DFT results

PbGeSTe (R3m, No. 160) / DFT-r2SCAN / electron effective mass: 0.21 m₀
ScGaO₃ (C2/m, No. 12) / DFT-PBEsol / electron effective mass: 0.43 m₀
ZnSnO₂ (P4mm, No. 99), at 1.5 GPa / vdW-DF-cx / electron effective mass: 0.48 m₀
LiSbF₂Br₂ (Pmn2₁, No. 31) / PBE+D3(BJ) / electron effective mass: 0.89 m₀